DFT (r2SCAN) gives Ti<sub>2</sub>MoSi<sub>6</sub>(0 0 1) (C222, no. 21) (12.9 Å slab) an E<sub>surf</sub> of 2.07 J m-2.